First-principles data

Al₃In₃PAs₅ [P3m1], Fe_Al (site 2 of 3), 1 of 9 replaced by DFT-PBE (remark: doubtful: the moment doesn't fit the electron count, so bands are partly filled on this k-mesh) → net spin moment of the cell 4.557 μB, largest spin moment on one atom 3.295 μB